We ran PBE+D3(BJ) on an atomically thin sheet of TaSnSe₂S₂ (Pm) (1L) and found that its cleavage energy is 0.4 J/m^2.
We ran rev-vdW-DF2 on an atomically thin sheet of orthorhombic palladium disulfide (2-layer stack) and found that its cleavage energy is 0.4 J/m^2.
We ran PBE+D3(BJ) on an atomically thin sheet of 2H-tantalum(IV) sulfide (3-layer stack) and found that its cleavage energy is 0.6 J/m^2.
We ran rev-vdW-DF2 on an atomically thin sheet of BN (boron nitride) (Fmm2) (1L) and found that its cleavage energy is 0.3 J/m^2.
We ran SevenNet-l3i5+D3(BJ) (machine-learned potential) on a sheet of rhombohedral Sb2Se3 (R-3m) (3 layers) and found that its cleavage energy is 0.5 J/m^2.
We ran rev-vdW-DF2 on an atomically thin sheet of Sc₂Ge₂S₅ (P3̄m1) (2-layer stack) and found that its cleavage energy is 0.3 J/m^2.
We ran rev-vdW-DF2 on a sheet of MnPS3 (C2/m) (1 layer) (remark: not the ground state) and found that its cleavage energy is 0.3 J/m^2.
We ran optB88-vdW on an atomically thin sheet of HfSnS₂Se₂ (Pm) (2-layer stack) and found that its cleavage energy is 0.4 J/m^2.